Calculated properties

* 1L MoS₂, chlorine-for-sulfur substitution, 5.7 atoms/nm², reaction S(surface) + HCl(g) + 1/2 H2(g) → Cl(surface) + H2S(g), periodic surface cell, 1.40 nm² in area: rev-vdW-DF2//r2SCAN+rVV10 (remark: not checked against measurements; a rebuilt layer, which a real surface needn't reach) average reaction energy from zero to this coverage 1.61 eV, mean ΔE_rxn from 2.9 nm⁻² up to this coverage 1.49 eV
* GaN(0001) with 75% of the surface Ga atoms terminated by OH and 25% by H₂O, after replacement of 5.7 OH/nm² with Br, reaction OH(surface) + 1/2 Br2(g) → Br(surface) + 1/2 O2(g) + 1/2 H2(g), periodic surface cell, 1.05 nm² in area: rev-vdW-DF2//r2SCAN+rVV10 (remark: not checked against measurements; a rebuilt layer, which a real surface needn't reach; the polar slab has an unscreened field; the starting surface has a lower form) average reaction energy from zero to this coverage 1.50 eV
* initially bare monoclinic HfO2(-111), after replacing 10.7 O per nm² by S, reaction O(surface) + H2S(g) → S(surface) + H2O(g), 1.31 nm² cell: r2SCAN+rVV10 (remark: not checked against measurements; a rebuilt layer, which a real surface needn't reach) average reaction energy from zero to this coverage 0.54 eV, mean ΔE_rxn from 6.9 nm⁻² up to this coverage 0.99 eV
* β-phase Si₃N₄(0001) with 6.0 NH₂ and 6.0 NH per nm² and 2.7 HF per nm² adsorbed on it, reaction HF(g) → HF(surface, split or whole), periodic surface cell, 1.50 nm² in area: rev-vdW-DF2//r2SCAN+rVV10 (remark: not checked against measurements) average reaction energy from zero to this coverage -1.13 eV, mean ΔE_rxn from 1.3 nm⁻² up to this coverage -1.24 eV
* initially bare bixbyite In2O3(111), after replacing 3.4 O per nm² by S, reaction O(surface) + H2S(g) → S(surface) + H2O(g), periodic surface cell, 1.78 nm² in area: (RPA+rSE)@PBEsol//r2SCAN+rVV10 (remark: not checked against measurements) average reaction energy from zero to this coverage -0.89 eV
* 4H-SiC(0001), with one H on each top Si atom, after adsorbing 24.4 O per nm², reaction O(g) → O(surface), 0.98 nm² cell: HSE06//r2SCAN+rVV10 (remark: r2SCAN+rVV10 missed its lab check on metals; a rebuilt layer, which a real surface needn't reach; on the hexagonally stacked one of this polytype's two terraces) average reaction energy from zero to this coverage -6.27 eV
* F adsorbed on clean Ru(0001), coverage 4.0 nm⁻², reaction HF(g) → F(surface) + 1/2 H2(g), periodic surface cell, 0.76 nm² in area: RPBE//r2SCAN+rVV10 (remark: r2SCAN+rVV10 missed its lab check) average reaction energy from zero to this coverage -0.04 eV
* hydroxylated monoclinic ZrO₂(1̄11) surface bearing 4.5 bridging OH/nm², after 0.8 OH/nm² were substituted by Cl, reaction OH(surface) + 1/2 Cl2(g) → Cl(surface) + 1/2 O2(g) + 1/2 H2(g), periodic surface cell, 1.33 nm² in area: rev-vdW-DF2//r2SCAN+rVV10 (remark: not checked against measurements) average reaction energy from zero to this coverage 0.99 eV
* O adsorbed on clean Rh(100), coverage 10.5 nm⁻², reaction H2O(g) → O(surface) + H2(g), periodic surface cell, 1.15 nm² in area: RPBE//r2SCAN+rVV10 (remark: r2SCAN+rVV10 missed its lab check; a rebuilt layer, which a real surface needn't reach) average reaction energy from zero to this coverage 1.03 eV
* Si0.5Ge0.5(100), with OH on each dimer's Si and H on its Ge, on alternate sides of the row, after replacing 3.3 OH per nm² by Cl, reaction OH(surface) + 1/2 Cl2(g) → Cl(surface) + 1/2 O2(g) + 1/2 H2(g), periodic surface cell, 1.23 nm² in area: RPBE//r2SCAN+rVV10 (remark: r2SCAN+rVV10 missed its lab check on metals; one random arrangement of the alloy) average reaction energy from zero to this coverage 1.22 eV
* hydroxylated anatase TiO₂(001) (4.7 terminal OH nm⁻²) after exchange of 3.1 OH nm⁻² for Br, reaction OH(surface) + HBr(g) → Br(surface) + H2O(g), periodic surface cell, 1.28 nm² in area: HSE06//r2SCAN+rVV10 (remark: not checked against measurements) average reaction energy from zero to this coverage 0.01 eV, mean ΔE_rxn from 1.6 nm⁻² up to this coverage 0.04 eV
* initially bare Si(100), with buckled dimers (p(2×2)), after adsorbing 8.5 F per nm², reaction F(g) → F(surface), 1.18 nm² cell: r2SCAN+rVV10 (remark: this method missed its lab check on metals; a rebuilt layer, which a real surface needn't reach) average reaction energy from zero to this coverage -5.61 eV
* Br adsorbed on clean Ag(100), coverage 3.0 nm⁻², reaction HBr(g) → Br(surface) + 1/2 H2(g), periodic surface cell, 1.33 nm² in area: RPBE//r2SCAN+rVV10 (remark: r2SCAN+rVV10 missed its lab check) average reaction energy from zero to this coverage -0.83 eV
* initially bare AlN(101̄0), after replacing 4.3 N per nm² by 3 Br each, reaction N(surface) + 3 HBr(g) → 3 Br(surface) + NH3(g), periodic surface cell, 0.93 nm² in area: rev-vdW-DF2//r2SCAN+rVV10 (remark: not checked against measurements; a rebuilt layer, which a real surface needn't reach) average reaction energy from zero to this coverage -2.96 eV, mean ΔE_rxn from 3.2 nm⁻² up to this coverage -1.17 eV
* F adsorbed on clean Cu(110), coverage 8.4 nm⁻², reaction HF(g) → F(surface) + 1/2 H2(g), periodic surface cell, 0.72 nm² in area: RPBE//r2SCAN+rVV10 (remark: r2SCAN+rVV10 missed its lab check) average reaction energy from zero to this coverage 0.09 eV
* fluorinated wurtzite ZnO(0001), with 5.6 bridging F per nm², after adsorbing 5.5 HF per nm², reaction HF(g) → HF(surface, split or whole), 1.08 nm² cell: HSE06//r2SCAN+rVV10 (remark: not checked against measurements; a rebuilt layer, which a real surface needn't reach; the polar slab has an unscreened field) average reaction energy from zero to this coverage -1.36 eV, mean ΔE_rxn from 3.7 nm⁻² up to this coverage -1.46 eV
* α-quartz SiO2(0001) with 9.7 geminal silanols per nm², after adsorbing 4.2 HCl per nm², reaction HCl(g) → HCl(surface, split or whole), 1.44 nm² cell: RPBE//r2SCAN+rVV10 (remark: not checked against measurements) average reaction energy from zero to this coverage -0.01 eV, mean ΔE_rxn from 2.8 nm⁻² up to this coverage 0.00 eV
* initially bare RuAl(110), after adsorbing 8.0 Cl per nm², reaction Cl(g) → Cl(surface), 1.00 nm² cell: rev-vdW-DF2//r2SCAN+rVV10 (remark: r2SCAN+rVV10 missed its lab check; r2SCAN+rVV10's magnetism here may be an artefact) average reaction energy from zero to this coverage -3.61 eV
* Br/TiN(100) with 11.2 Br atoms nm⁻² adsorbed on the originally clean surface, reaction HBr(g) → Br(surface) + 1/2 H2(g), periodic surface cell, 0.71 nm² in area: r2SCAN+rVV10 (remark: not checked against measurements; a rebuilt layer, which a real surface needn't reach) average reaction energy from zero to this coverage -1.08 eV
* I adsorbed on clean Ir(111), coverage 5.2 nm⁻², reaction I(g) → I(surface), periodic surface cell, 0.76 nm² in area: rev-vdW-DF2//r2SCAN+rVV10 (remark: r2SCAN+rVV10 missed its lab check) average reaction energy from zero to this coverage -2.95 eV
* F adsorbed on clean Al(100), coverage 12.6 nm⁻², reaction F(g) → F(surface), periodic surface cell, 1.27 nm² in area: RPBE//r2SCAN+rVV10 (remark: r2SCAN+rVV10 missed its lab check; a rebuilt layer, which a real surface needn't reach) average reaction energy from zero to this coverage -5.20 eV
* initially bare Ni(100), after adsorbing 25.0 H per nm², reaction H(g) → H(surface), 0.96 nm² cell: rev-vdW-DF2//r2SCAN+rVV10 (remark: r2SCAN+rVV10 missed its lab check; a rebuilt layer, which a real surface needn't reach; its electronic state is in doubt) average reaction energy from zero to this coverage -2.77 eV
* HF-modified α-Al₂O₃(0001) (10.2 molecules/nm² adsorbed on the bare surface), reaction HF(g) → HF(surface, split or whole), periodic surface cell, 1.37 nm² in area: RPBE//r2SCAN+rVV10 (remark: not checked against measurements; a rebuilt layer, which a real surface needn't reach) average reaction energy from zero to this coverage -1.41 eV, mean ΔE_rxn from 7.3 nm⁻² up to this coverage -0.90 eV
* clean p(2×2)-reconstructed Ge(100) surface with asymmetric (buckled) dimers after uptake of 12.5 F atoms/nm², reaction HF(g) → F(surface) + 1/2 H2(g), periodic surface cell, 1.28 nm² in area: RPBE//r2SCAN+rVV10 (remark: r2SCAN+rVV10 missed its lab check on metals; a rebuilt layer, which a real surface needn't reach) average reaction energy from zero to this coverage -0.35 eV